DFT results

Compound  Space group  Case  measured  Method  Remark  Result
La2Rh4PtBi3  P-4m2, #115  -  -  HSE06  -  formation energy -0.73 eV per atom
ordered Sc2Si0.5Ge0.5Te  P2/m, #10  -  -  r²SCAN  -  cell volume per atom 23.3 Å³ per atom
Pd4Ag5  Immm, #71  -1.5% (100) biaxial strain  -  HSE06  -  cell volume per atom 16.1 Å³ per atom
BaSrAu3Pb4As  Pmm2, #25  -  -  r²SCAN  -  density of electronic states g(E) within roughly 0.2 eV on either side of the Fermi level 0.476 states/eV per atom
NaNbWO6  P-42_1m, #113  -  -  GGA-PBEsol  -  calculated minimum direct band gap 2.429 eV
FeSn2  Fddd, #70  -  -  PET-OMat-S (machine-learned potential)  -  lowest zone-center optical phonon frequency (negative if imaginary) 71.98 cm⁻¹
L12 Ni3Fe  Pm-3m  +1.5% biaxial strain in the (111) plane  unstrained Ni3Fe (Pm-3m): ordered moment 3 μB (for Fe, ordered alloy, approximate value, neutron scattering)  r²SCAN  -  density of electronic states g(E) within roughly 0.2 eV on either side of the Fermi level 0.586 states/eV per atom; average v_F 3.806 10⁵ m/s; spin polarization near E_F -57.00 %; maximum atom-resolved spin moment 3.209 μ_B; strain energy 6.628 meV per atom; direction-averaged in-plane stress σ_ip (positive for tension) 6.367 GPa
Zr5C4  R-3m, #166  -  -  r²SCAN  -  unit cell dimension a 3.349 Å; c-axis length 40.50 Å; calculated density 6.385 g cm⁻³; mean nearest-neighbour distance 2.293 Å
hexagonal SrNiO3  -  at a pressure of 3 GPa  -  HSE06  -  cell volume per atom 11.6 Å³ per atom
Heusler TiPd2Al  Fm-3m, #225  -  -  HSEsol  -  calculated E_gap 0.00 eV
ordered Zr1.5Ti0.5CGe  P3m1, #156  -  -  r²SCAN  -  elastic stiffness constant C33 268.8 GPa; elastic stiffness constant C44 103.8 GPa; Poisson's ratio (Voigt–Reuss–Hill average) 0.249; polycrystalline longitudinal elastic wave velocity v_l 6.537 km s⁻¹; shear sound speed (polycrystalline) 3.778 km s⁻¹; θ_D from the mean sound velocity 498.0 K
FeIr3  Pm-3m, #221  in the unit cell of UIr3  -  HISS  -  magnetization M 1.28 μB/atom
TmZnAl  P63/mmc  -  -  GGA-PBEsol  -  cell volume per atom 19.8 Å³ per atom
Mg3WO6  R3, #146  -  -  MS2  -  cell volume per atom 10.5 Å³ per atom
Sr2ReCdO6  Fm-3m, #225  -  -  SevenNet-l3i5 (machine-learned potential)  -  bulk modulus B_0 126 GPa
L12 PtCo3  -  -2.4% (110) biaxial strain  -  GGA-PBEsol  -  cell volume per atom 11.4 Å³ per atom
ordered AlP0.4As0.2Sb0.4  Imm2, #44  -  -  GGA-PBEsol  -  cell volume per atom 24.2 Å³ per atom
Bi2Ge2O7  C2/m, #12  -  -  r²SCAN  -  formation energy -1.62 eV per atom
NaCd2InS4  Amm2, #38  -  -  B1WC  doubtful: it includes the strain energy of another functional's geometry  energy difference ΔE with respect to the I-42m ordered configuration 82.95 meV per atom
GeSi4C  Imm2, #44  -  -  GGA-PBEsol  -  cell volume per atom 16.9 Å³ per atom
BaMg2Si2O7  C2/c, #15  -  -  GGA-PBEsol  -  electron effective mass m* 0.42 m_0
Fe4Si3Ge3  C222  +0.75% uniaxial strain along [001]  -  CHGNet 0.3.0+D3(BJ) (machine-learned potential)  -  cell volume per atom 12.6 Å³ per atom
TiPdGe  Pnma  at 20 GPa  -  vdW-DF-C09  -  density of electronic states g(E) within roughly 0.4 eV on either side of the Fermi level 0.394 states/eV per atom
TaMoSi2C4  P3m1, #156  at a pressure of 4 GPa  -  HSE06  -  calculated E_gap 0.00 eV